Simulation summary

crystal	system	method	remark	result
amorphous multicomponent oxide with In, Ga and Zn cations in a mole ratio of 3:1:2	O atom (bonded to 3 In and 1 Ga; 3.78 Å from the defect) at interstitial H (charge -1; as H on metal; nearest metals Zn at 1.8 Å, In at 1.8 Å, Ga at 2.3 Å, Zn at 2.6 Å and In at 3.5 Å)	HSE06 on r2SCAN geometries	such values missed their lab check; a learned potential made the glass; usually not the lowest form at this charge	nuclear quadrupole coupling constant C_Q of ¹⁷O 2.47 MHz
amorphous InGaO_x (In/Ga = 2/1)	O atom (bonded to 3 In and 1 Ga; 2.61 Å from the defect) at interstitial H (charge -1; as H on metal; nearest metals In at 1.9 Å, In at 1.9 Å, Ga at 2.5 Å, Ga at 2.6 Å and In at 3.2 Å)	DFT-r2SCAN	such values missed their lab check; a learned potential made the glass; usually not the lowest form at this charge; includes a lasting rearrangement of the glass	nuclear quadrupole coupling constant C_Q of ¹⁷O -2.69 MHz; η_Q 0.88
InGaZnO4 (amorphous, low density, 5.24 g/cm³)	O atom (bonded to 1 Ga and 2 Zn at 1.84 to 1.95 Å), defect-free, quenched sample 7	r2SCAN with semicore states	such values missed their lab check; a learned potential made the glass	nuclear quadrupole coupling constant C_Q of ¹⁷O 5.50 MHz
amorphous multicomponent oxide with In, Ga and Zn cations in a mole ratio of 1:3:2	O atom (bonded to 1 Ga and 3 Zn; 3.99 Å from the defect) at an O vacancy holding one H (charge +1; as H on metal; the missing O was bonded to 1 In and 2 Ga; nearest metals Ga at 1.8 Å, In at 2.1 Å, Ga at 2.8 Å, Ga at 3.2 Å and Ga at 3.2 Å)	LAK on r2SCAN geometries	such values missed their lab check; a learned potential made the glass	nuclear quadrupole coupling constant C_Q of ¹⁷O 2.88 MHz
amorphous multicomponent oxide with In, Ga and Zn cations in a mole ratio of 2:1:1	O atom (neighbours Ga at 1.83 Å (which has 4 O), Ga at 1.92 Å (4 O), Zn at 2.02 Å (4 O), Zn at 2.03 Å (4 O); 2.63 Å from the defect) at an O vacancy holding two H (charge 0; as two H on metals; the missing O was bonded to 2 Ga and 1 Zn; nearest metals Ga at 1.9 Å, Zn at 1.9 Å, Ga at 2.2 Å, Ga at 2.8 Å and In at 3.6 Å)	LAK on r2SCAN geometries	such values missed their lab check; a learned potential made the glass; includes a lasting rearrangement of the glass	nuclear quadrupole coupling constant C_Q of ¹⁷O 2.19 MHz; η_Q 0.81
amorphous In-Ga oxide (In:Ga = 3:1)	O atom (bonded to 4 In; 3.80 Å from the defect) at an O vacancy (charge +2; the missing O was bonded to 4 In; nearest metals In at 2.4 Å, In at 2.5 Å, In at 2.6 Å, In at 3.1 Å and In at 3.2 Å)	HSE06 on r2SCAN geometries	such values missed their lab check; a learned potential made the glass; includes a lasting rearrangement of the glass	nuclear quadrupole coupling constant C_Q of ¹⁷O -1.79 MHz
amorphous GaZnO_x (Ga/Zn = 1/2)	O atom (bonded to 4 Zn at 1.91 to 2.03 Å), defect-free, quenched sample 2	r2SCAN with semicore states	such values missed their lab check; a learned potential made the glass	nuclear quadrupole coupling constant C_Q of ¹⁷O 1.28 MHz
amorphous In-Ga-Zn oxide (In:Ga:Zn = 2:1:2)	O atom (bonded to 2 Ga and 1 Zn; 3.49 Å from the defect) at an O vacancy holding one H (charge -1; as H on metal; the missing O was bonded to 1 In, 1 Ga and 1 Zn; nearest metals Ga at 1.8 Å, Zn at 2.0 Å, In at 2.5 Å, Zn at 3.0 Å and Zn at 3.3 Å)	DFT-r2SCAN	such values missed their lab check; a learned potential made the glass; it may ionize in a larger cell; metals trap two of the electrons, and in HSE06 such forms are almost never as stable as charge +1; includes a lasting rearrangement of the glass; the sign means little, as η is near 1	nuclear quadrupole coupling constant C_Q of ¹⁷O -3.96 MHz; η_Q 0.94
amorphous InZnO_x (In/Zn = 5/1)	O atom (bonded to 3 In and 1 Zn; 3.92 Å from the defect) at interstitial H (charge -1; as H on metal; nearest metals In at 1.9 Å, In at 1.9 Å, Zn at 2.8 Å, Zn at 2.9 Å and In at 3.1 Å)	HSE06 on r2SCAN geometries	such values missed their lab check; a learned potential made the glass; usually not the lowest form at this charge; includes a lasting rearrangement of the glass; the sign means little, as η is near 1	nuclear quadrupole coupling constant C_Q of ¹⁷O 1.52 MHz
amorphous multicomponent oxide with In, Ga and Zn cations in a mole ratio of 5:1:3	O atom (bonded to 2 In, 1 Ga and 1 Zn; 3.65 Å from the defect) at an O vacancy (charge 0; the missing O was bonded to 2 In, 1 Ga and 1 Zn; nearest metals In at 1.6 Å, In at 2.0 Å, Zn at 2.5 Å, Ga at 2.8 Å and Zn at 3.6 Å)	HSE06 on r2SCAN geometries	such values missed their lab check; a learned potential made the glass	nuclear quadrupole coupling constant C_Q of ¹⁷O 3.29 MHz
amorphous In-Ga-Zn oxide (In:Ga:Zn = 2:2:1)	O atom (bonded to 1 In, 1 Ga and 2 Zn at 1.81 to 2.44 Å), defect-free, quenched sample 6	LAK on r2SCAN geometries	such values missed their lab check; a learned potential made the glass	nuclear quadrupole coupling constant C_Q of ¹⁷O 2.78 MHz
amorphous InZnO_x (In/Zn = 1/2)	O atom (bonded to 2 In and 2 Zn at 1.90 to 2.09 Å), defect-free, quenched sample 2	DFT-r2SCAN	such values missed their lab check; a learned potential made the glass	nuclear quadrupole coupling constant C_Q of ¹⁷O 2.27 MHz; η_Q 0.20
amorphous InZnO_x (In/Zn = 2/1)	O atom (bonded to 4 In; 3.04 Å from the defect) at interstitial H (charge -1; as a hydroxyl; nearest metals In at 2.3 Å, Zn at 2.3 Å, In at 2.4 Å, In at 2.5 Å and In at 2.9 Å)	HSE06 on r2SCAN geometries	such values missed their lab check; a learned potential made the glass; it may ionize in a larger cell; metals trap two of the electrons, and in HSE06 such forms are almost never as stable as charge +1; includes a lasting rearrangement of the glass	nuclear quadrupole coupling constant C_Q of ¹⁷O -1.95 MHz
amorphous InZnO_x (In/Zn = 1/3)	O atom (bonded to 2 In and 2 Zn; 3.15 Å from the defect) at interstitial H (charge -1; as H on metal; nearest metals Zn at 1.7 Å, Zn at 1.7 Å, In at 2.6 Å, Zn at 2.8 Å and Zn at 3.0 Å)	HSE06 on r2SCAN geometries	such values missed their lab check; a learned potential made the glass; usually not the lowest form at this charge; includes a lasting rearrangement of the glass	nuclear quadrupole coupling constant C_Q of ¹⁷O 1.51 MHz
amorphous multicomponent oxide with In, Ga and Zn cations in a mole ratio of 5:1:6	O atom (bonded to 2 In and 2 Zn; 3.05 Å from the defect) at an O vacancy holding one H (charge +1; as H on metal; the missing O was bonded to 1 In, 1 Ga and 1 Zn; nearest metals Zn at 1.8 Å, Ga at 2.0 Å, In at 2.7 Å, Zn at 3.3 Å and Zn at 3.4 Å)	HSE06 on r2SCAN geometries	such values missed their lab check; a learned potential made the glass	nuclear quadrupole coupling constant C_Q of ¹⁷O 2.71 MHz
amorphous multicomponent oxide with In, Ga and Zn cations in a mole ratio of 1:1:4	O atom (bonded to 1 In and 3 Zn; 3.84 Å from the defect) at an O vacancy holding one H (charge +1; as H on metal; the missing O was bonded to 1 In and 3 Zn; nearest metals Zn at 1.9 Å, Zn at 1.9 Å, Zn at 1.9 Å, In at 2.4 Å and Zn at 3.4 Å)	DFT-r2SCAN	such values missed their lab check; a learned potential made the glass	nuclear quadrupole coupling constant C_Q of ¹⁷O -2.24 MHz; η_Q 0.66
amorphous Ga-Zn oxide (Ga:Zn = 1:5)	O atom (bonded to 4 Zn; 3.38 Å from the defect) at interstitial H (charge -1; as a hydroxyl; nearest metals Zn at 2.4 Å, Zn at 2.4 Å, Zn at 2.6 Å, Zn at 2.6 Å and Zn at 2.7 Å)	DFT-r2SCAN	such values missed their lab check; a learned potential made the glass; metals trap two of the electrons, and in HSE06 such forms are almost never as stable as charge +1; includes a lasting rearrangement of the glass	nuclear quadrupole coupling constant C_Q of ¹⁷O -0.87 MHz; η_Q 0.50
amorphous multicomponent oxide with In, Ga and Zn cations in a mole ratio of 10:1:1	O atom (bonded to 4 In; 2.60 Å from the defect) at an O vacancy holding one H (charge +1; as H on metal; the missing O was bonded to 4 In; nearest metals In at 2.2 Å, In at 2.2 Å, In at 2.5 Å, In at 3.1 Å and Zn at 3.4 Å)	DFT-r2SCAN	such values missed their lab check; a learned potential made the glass; the sign means little, as η is near 1	nuclear quadrupole coupling constant C_Q of ¹⁷O -1.24 MHz; η_Q 0.96
In2O3 in the amorphous phase	O atom (bonded to 3 In at 2.05 to 2.12 Å), defect-free, quenched sample 2	r2SCAN with semicore states	such values missed their lab check; a learned potential made the glass	nuclear quadrupole coupling constant C_Q of ¹⁷O 5.15 MHz
amorphous In-Ga-Zn oxide (In:Ga:Zn = 4:2:3)	O atom (bonded to 1 In, 1 Ga and 2 Zn at 1.84 to 2.49 Å), defect-free, quenched sample 1	HSE06 on r2SCAN geometries	such values missed their lab check; a learned potential made the glass; the sign means little, as η is near 1	nuclear quadrupole coupling constant C_Q of ¹⁷O 2.90 MHz
amorphous multicomponent oxide with In, Ga and Zn cations in a mole ratio of 3:1:1	O atom (bonded to 4 In; 3.12 Å from the defect) at an O vacancy holding two H (charge 0; as two H on metals; the missing O was bonded to 3 In; nearest metals In at 2.0 Å, In at 2.2 Å, In at 2.5 Å, Zn at 2.6 Å and In at 3.6 Å)	HSE06 on r2SCAN geometries	such values missed their lab check; a learned potential made the glass	nuclear quadrupole coupling constant C_Q of ¹⁷O 4.08 MHz
amorphous In-Zn oxide (In:Zn = 1:1)	O atom (bonded to 2 In and 1 Zn; 3.42 Å from the defect) at an O vacancy (charge 0; the missing O was bonded to 3 In and 1 Zn; nearest metals In at 2.0 Å, In at 2.4 Å, Zn at 2.6 Å, In at 2.8 Å and Zn at 3.4 Å)	DFT-r2SCAN	such values missed their lab check; a learned potential made the glass	nuclear quadrupole coupling constant C_Q of ¹⁷O 5.25 MHz; η_Q 0.42
amorphous GaZnO_x (Ga/Zn = 2/1)	O atom (bonded to 3 Ga and 1 Zn; 3.72 Å from the defect) at interstitial H (charge -1; as a hydroxyl; nearest metals Zn at 2.6 Å, Zn at 2.6 Å, Zn at 2.6 Å, Zn at 2.7 Å and Zn at 2.7 Å)	HSE06 on r2SCAN geometries	such values missed their lab check; a learned potential made the glass; metals trap two of the electrons, and in HSE06 such forms are almost never as stable as charge +1; includes a lasting rearrangement of the glass	nuclear quadrupole coupling constant C_Q of ¹⁷O -1.83 MHz
amorphous In-Ga-Zn oxide (In:Ga:Zn = 1:2:1)	O atom (bonded to 2 Ga and 1 Zn; 2.76 Å from the defect) at interstitial H (charge +1; as a hydroxyl; nearest metals Ga at 2.4 Å, Zn at 2.7 Å, In at 2.7 Å, Ga at 2.8 Å and In at 3.0 Å)	LAK on r2SCAN geometries	such values missed their lab check; a learned potential made the glass	nuclear quadrupole coupling constant C_Q of ¹⁷O 5.54 MHz